Simulation summary

glassy InGaZnO4, O atom (bonded to 3 In; 3.58 Å from the defect) at interstitial H (charge +1; as a hydroxyl; nearest metals Ga at 2.5 Å, In at 2.6 Å, In at 2.8 Å, Zn at 2.8 Å and Ga at 2.8 Å); HSE06 on r²SCAN geometries (remark: such values missed their lab check; a learned potential made the glass); nuclear quadrupole coupling constant C_Q of ¹⁷O 5.44 MHz
amorphous SiO2 with 4.1 OH per nm², reaction O-H* + Hf(OtBu)4 → O-Hf(OtBu)3* + tBuOH (Hf(OtBu)4 = tetrakis(tert-butoxo)hafnium) at a full inhibitor layer of acetic acid (bound by AcOH + OH* → C2H3O2* + H2O; 3.4 per nm²), 1.45 nm² cell, gas at 10 Pa; transition-state theory on HSE06-D3(BJ)//r²SCAN+rVV10 (remark: not checked against measurements; an unconfirmed saddle; one patch of a glass that a learned potential made; the slab has a lower form; with estimated vibrations); Arrhenius activation energy at 250 °C, relative to the adsorbed state 0.97 eV; log10 of the rate constant from the adsorbed state in s⁻¹ at 250 °C 3.7; lg of the reactive collision probability at the surface at 250 °C -8.2
polar Pca2₁ phase of ZrO2 with 6.25 cat.% Y and compensating vacancies on 1.56% of O sites, lattice-matched to the polar phase's (001) plane under +3% biaxial strain, own minimum-energy orientation, cation disorder from a single Zr30Y2O63 SQS; r²SCAN+rVV10; effective coordination number of Y 6.3; average bond distance of Y to its bonded neighbors 2.280 angstrom; effective coordination number of Zr 6.4; average bond distance of Zr to its bonded neighbors 2.151 angstrom; effective coordination number of O 3.2; average bond distance of O to its bonded neighbors 2.156 angstrom
adsorbate-free Ru(0001), reaction Cl* + SiH3* → SiH3Cl (ligand's removal by a reducing agent's fragment; following SiH3Cl → SiH3* + Cl*; the grafted Si is bonded to three Ru of the surface), 1.01 nm² slab cell; RPBE//r²SCAN+rVV10 (remark: not checked against measurements; a higher saddle may lie on the way; other bonds change too); overall energy barrier including desorption (largest rise from any state to a later one) 2.51 eV
ferroelectric orthorhombic hafnium(IV) oxide, H–vacancy complex (H_i–V_Hf), charge -3, C1 symmetry, local vibrational mode: the 2nd highest of 2, a bend or wag of H across its bond to O; r2SCAN; change in harmonic vibrational frequency on ¹⁸O labelling of one ¹⁶O lying 0.97 Å from the H of the defect -5.9 1/cm
diamond cubic elemental silicon in Fd-3m, No. 227, interstitial C atom (C_i); HSE06 (remark: a lower state may be missing; this method missed its lab check); E(+/0) - E_VBM 0.36 eV; E_CBM - E(+/0) 0.78 eV; vs experimental value: Si (Fd-3m): defect level above the valence band = 0.27 eV (for C, interstitial C, donor (+/0)), defect level below the conduction band = 0.9 eV (for C, donor (+/0), interstitial)